[PBEsol] (101) surface of α-cristobalite SiO2 with 4.9 Q³ silanols/nm², band of the O-H stretch of weakly hydrogen-bonded OH bonded to Si (the lower in wavenumber of 2 such; one mode per cell) at the reacting site before the step O-H* + Hf(NEt2)4 → O-Hf(NEt2)3* + HNEt2, 1.6 nm² cell (remark: not checked against measurements): infrared band strength per cell for out-of-plane polarisation = 15 km/mol